Simulation summary

[PBEsol on r2SCAN geometries] WC [P6̄m2], Au in solid solution, chemical potentials bounded by the elemental phases or spontaneous vacancy formation, competing compounds not considered (remark: the same calculation in r2SCAN missed its lab check): equilibrium activation energy of diffusion by W vacancies, from its most stable site (W-rich) = 9.79 eV, equilibrium activation energy of diffusion by W vacancies, from its most stable site (C-rich) = 9.30 eV